Computed values

Q: What does HSE06 give for RbFeP3O9 in P1?
A: The calculated bandgap energy is 4.0 eV.